Calculated properties

monoclinic hafnium dioxide, defect pair of O-site C and Hf-site Ti (C(O)–Ti(Hf)), charge +1, spin 1/2, on the O site with 3 Hf at a mean 2.08 Å, about C1 symmetry, nucleus: Hf with 7 O at 2.02 to 2.34 Å, 3.12 Å from the atom with the most spin / DD-PBE0 on HSE06 geometries (remark: hardly checked against measurements for such a metal; this charge is never the stable one; the isotropic part lacks core polarization) / isotropic ¹⁷⁷Hf hyperfine coupling a: 17.9 MHz / axial ¹⁷⁷Hf hyperfine coupling b (A∥ = a + 2b): 2.17 MHz
ordered Hf₀.₅Zr₀.₅O₂ (Pc), defect pair of Zr-site La and Hf-site Sc (La(Zr)–Sc(Hf)), polar orthorhombic phase, Hf and Zr in alternate (001) planes, charge -1, spin 1/2, about C1 symmetry, nucleus: Hf with 7 O at 2.03 to 2.26 Å, 3.98 Å from the atom with the most spin / PBEsol on HSE06 geometries (remark: this charge is never the stable one; the isotropic part lacks core polarization) / isotropic ¹⁷⁷Hf hyperfine coupling a: 9.51 MHz / axial ¹⁷⁷Hf hyperfine coupling b (A∥ = a + 2b): 4.51 MHz